With DFT-r2SCAN, we obtain for the Hf_Y defect in double perovskite Ba₂YOsO₆ (sublattice concentration 1/4) (remark: not the ground state; doubtful) a substitution energy of 0.0 eV.